Compound  Space group  System  Functional  D(E) averaged from about 0.4 eV below to about 0.4 eV above EF [states/eV per atom]
Si6Ti2V  No. 21  neutral antisite vanadium on the Si sublattice (next to 5 Si, 2 Ti and 3 V), supercell of 36 atoms  PBEsol  0.439